First-principles data

Ga5InTeSe5 in Cm, sheet, number of layers: 2
functional: r²SCAN+D3(BJ)
remark: doubtful
ionisation energy: 5.53 eV

Mo2TiWSe8 in Imm2
functional: r²SCAN
DOS within ~0.4 eV of EF: 0.290 states/eV per atom

HfCrRuAl in F-43m
functional: r²SCAN
remark: without LO-TO splitting
highest Γ-point phonon frequency: 303 1/cm

Fe2SrBaO6 in P4/mmm, neutral Ba vacancy, cell size N_atoms = 40
functional: r²SCAN
DOS within ~0.4 eV of EF: 0.258 states/eV per atom
spin polarisation in the vicinity of the Fermi level: -13.20 %
maximum spin magnetic moment on a single atom: 3.302 Bohr magnetons

defect chalcopyrite zinc gallium selenide in I-4, Bi on the Zn site, sublattice concentration 1/5
functional: MACE-MPA-0 (machine-learned potential)
ΔE_sub: 1.50 eV

Ag2Pd6B(111) in Fm-3m, 13.9 Å thick film
functional: PET-OMat-S (machine-learned potential)
surface energy: 1.10 J/m²

Si4C in C2/m, neutral Si vacancy (site 3 of 4), cell size N_atoms = 30
functional: GFN1-xTB (tight binding)
DOS within ~0.4 eV of EF: 0.221 states/eV per atom

MoHf2Si2 in P4/mbm
functional: GGA-PBEsol
elastic modulus C33: 279.1 GPa
elastic modulus C44: 147.8 GPa
polycrystalline Poisson's ratio ν (Hill average): 0.234
polycrystalline longitudinal sound velocity: 5.793 km/s
S-wave velocity of the polycrystalline material: 3.415 km/s
θD^el: 444.2 K

BaCoRhGe2 in I-4m2, (100) surface, 6.1 Å film
functional: r²SCAN
DOS within ~0.2 eV of EF: 0.471 states/eV per atom

Zn4Pt5Zr(110) in P4/mmm, 8.2 Å thick film
functional: r²SCAN+SOC
work function φ: 4.47 eV

Co3RhIrRu2 in Pm
functional: GGA-PBEsol
calculated bandgap: 0.00 eV

Hf5C4N(100) in C2/m, 18.7 Å thick film
functional: HSE
DOS within ~0.2 eV of EF: 0.190 states/eV per atom

NaICl2(11-20) in P6_3/mmc, 10.9 Å thick film
functional: GGA-PBEsol
surface energy: 0.10 J/m²

GaInPdBa in R3m
functional: HSE
DOS within ~0.2 eV of EF: 0.623 states/eV per atom
⟨vF⟩: 5.054 10⁵ m/s

In3AsS3(010) in Cm, 6.1 Å thick film
functional: HSE03
calculated bandgap: 1.71 eV

B-type scandium oxide, Sn on the Sc site (site 3 of 3), sublattice concentration 1/12
functional: PET-OMat-S (machine-learned potential)
ΔE_sub: 5.92 eV

Ge2BiSb3Te8 in Pm, sheet, 1 layer thick
functional: HSE06@PBE
calculated direct band gap: 0.837 eV

FeRh2Al3 in P4/mmm
functional: LDA
DOS within ~0.2 eV of EF: 0.567 states/eV per atom

α-ruthenium tetraphosphide(010), 11.6 Å thick film
functional: GGA-PBEsol
ionisation energy: 5.16 eV

Al2Nb in P2/m
functional: MACE-MPA-0 (machine-learned potential)
atomic volume: 16.1 Å³ per atom

chromium gallium carbide in R3m
functional: GGA-PBEsol
ΔHf: -0.20 eV per atom

WMnGa2O8 in Cmmm, neutral O vacancy (next to 2 Ga and 1 W), cell size N_atoms = 24
functional: PBEsol+DMFT
largest long-lived d-shell local moment in the paramagnetic state: 3.865 Bohr magnetons
largest instantaneous d-shell magnetic moment: 3.951 Bohr magnetons

ScV4Ru5 in P4/mmm
functional: GGA-PBEsol
DOS within ~0.2 eV of EF: 1.167 states/eV per atom

Lu2GaInO6 in C2/m
functional: r²SCAN
atomic volume: 11.3 Å³ per atom